Simulation summary

crystal & system & functional & remark & result \\
\hline
cyclic fragment cyclo[CH(SiI$_2$)CHCHCHCH] adsorbed at the Mo/Si-terminated (110) facet of tetragonal MoSi$_2$ & - & rev-vdW-DF2 & some starts fell apart, so it may be short-lived & shortest I–Mo bond length between adsorbate and surface 2.90 Å; shortest Si–Mo bond length between adsorbate and surface 2.48 Å; shortest Si_ads–Si_surf distance 2.85 Å; shortest C–Mo bond length between adsorbate and surface 2.34 Å; shortest C–Si bond length between adsorbate and surface 1.95 Å; largest I-Si bond length inside the adsorbate 2.88 Å \\
SiH$_2$I$_2$ on PF$_3$-covered, Si-terminated Mo$_3$Si(110) (PF$_3$ coverage 3.7 nm⁻²) & slab area 1.35 × 10⁻¹⁴ cm² per cell & rev-vdW-DF2 & the layer rearranges into a higher form than its reference, and a lower one may exist & shortest I–Mo bond length between adsorbate and surface 2.88 Å; shortest Si_ads–Si_surf distance 2.43 Å; shortest Si–Mo bond length between adsorbate and surface 2.76 Å; shortest H–Mo bond length between adsorbate and surface 1.81 Å; largest I-Si bond length inside the adsorbate 2.69 Å; largest Si-H bond length inside the adsorbate 1.66 Å \\